DFT results

Q: What does HSE06 give for an ultrathin sheet of GeSb4Se8Sn?
A: The VBM depth below vacuum is 5.4 eV.

Task: estimate the PBEsol result for the (11-20) surface of InAlCTe in R3m (3.6 Å film).
Answer: electron affinity (EA) 4.1 eV

Q: What does LDA give for a (010)-cut slab of ordered Mg0.25Zn0.75O (about 8 Å thick ({110} on the underlying tetragonal axes), with Cd for the outermost Zn)?
A: The theoretical band-gap energy is 0.0 eV.

Task: estimate the r2SCAN result for the (100) surface of CaPd2As2 in I4/mmm (6.4 Å film).
Answer: electron work function 4.1 eV